Task: estimate the r²SCAN+rVV10 with HSE06 band edges result for Ge (100) covered by Cu (100) (remark: this method failed a lab check: a barrier's change between two metals on one substrate).
Answer: Φ<sub>Bn</sub> 0.63 eV and Φ<sub>Bp</sub> 0.04 eV
As measured, Cu on Ge has a Schottky barrier for electrons of 0.52 eV (300 K).

Task: estimate the r²SCAN with HSE06 band edges result for a NiZn/InAs (100) Schottky contact (remark: this method failed its lab check).
Answer: Φ<sub>Bn</sub> -0.38 eV and Φ<sub>Bp</sub> 0.63 eV

Task: estimate the r²SCAN with HSE06 band edges result for an IrSi/Ge (111) Schottky contact.
Answer: Φ<sub>Bn</sub> 0.64 eV and Φ<sub>Bp</sub> 0.01 eV

Q: What does r²SCAN+rVV10 with HSE06 band edges give for ZnFe<sub>2</sub>O<sub>4</sub> (110) covered by Th (110) (remark: this method failed a lab check: a barrier's change between two metals on one substrate)?
A: The Φ<sub>Bn</sub> is 1.02 eV and the Φ<sub>Bp</sub> is 1.87 eV.

Q: What does r²SCAN+rVV10 with HSE06 band edges give for hexagonal BN (0001) covered by Co<sub>2</sub>FeSi (111) (remark: this method failed a lab check: a barrier's change between two metals on one substrate)?
A: The Φ<sub>Bn</sub> is 3.33 eV and the Φ<sub>Bp</sub> is 2.18 eV.

Task: estimate the r²SCAN+rVV10 with HSE06 band edges result for the HfO<sub>2</sub> (−111) (baddeleyite structure)/Pt (001) interface.
Answer: Φ<sub>Bn</sub> 2.78 eV
Experimentally, Pt on HfO2 has a Schottky barrier for electrons of 3.3 eV (film, from band gap minus valence band offset, XPS).

Task: estimate the r²SCAN with hybrid band edges result for amorphous Ti0.7Ge0.3O2 on InGaP2 (remark: a learned potential made the glass; this method failed its lab check).
Answer: conduction-edge offset (Ti<sub>0.7</sub>Ge<sub>0.3</sub>O<sub>2</sub> relative to InGaP<sub>2</sub>) 1.131 eV and valence-edge offset (hole barrier) 2.682 eV

Q: What does r²SCAN with HSE06 band edges give for an Au<sub>3</sub>In/GaN (10-10) Schottky contact (remark: this method failed its lab check)?
A: The Φ<sub>Bn</sub> is 1.25 eV and the Φ<sub>Bp</sub> is 1.91 eV.

Q: What does r²SCAN+rVV10 with HSE06 band edges give for BaNb<sub>2</sub>O<sub>6</sub> (021) covered by Al (100) (remark: this method failed a lab check: a barrier's change between two metals on one substrate)?
A: The Φ<sub>Bn</sub> is 0.27 eV and the Φ<sub>Bp</sub> is 4.08 eV.

Q: What does r²SCAN+rVV10 with HSE06 band edges give for LaVO<sub>4</sub> (010) covered by Pt<sub>2</sub>Si (112) (remark: this method failed a lab check: a barrier's change between two metals on one substrate)?
A: The Φ<sub>Bn</sub> is 1.33 eV and the Φ<sub>Bp</sub> is 3.78 eV.

Q: What does r²SCAN with HSE06 band edges give for a VB<sub>2</sub>/4H-SiC (0001) Schottky contact (remark: this method failed its lab check)?
A: The Φ<sub>Bn</sub> is 0.36 eV and the Φ<sub>Bp</sub> is 2.78 eV.

Task: estimate the r²SCAN+rVV10 with HSE06 band edges result for monolayer MoSe2 on Rh(100) (remark: this method failed a lab check: a barrier's change between two contacts, against spectra).
Answer: Φ<sub>Bn</sub> 0.896 eV and Φ<sub>Bp</sub> 0.909 eV